First-principles data

* CH4CsN3 (Pnma, no. 62): r2SCAN+rVV10 single-crystal elastic constant C11 41.2 GPa, single-crystal elastic constant C12 11.8 GPa, single-crystal elastic constant C13 25.6 GPa, single-crystal elastic constant C22 68.7 GPa, single-crystal elastic constant C23 14.2 GPa, single-crystal elastic constant C33 44.4 GPa
* TaVGe (Pnma, no. 62): r²SCAN reflectance at 450 nm 49 %, reflectance at 550 nm 49 %, reflectance at 633 nm 52 %, reflectance at 650 nm 53 %